DFT results

In experiments on SiC (α, P63mc), the refractive index is 2.68. G0W0+BSE predicts that 8H-SiC (No. 186) has a 589 nm reflectivity of 21.08 % and a refractive index at 589 nm of 2.697.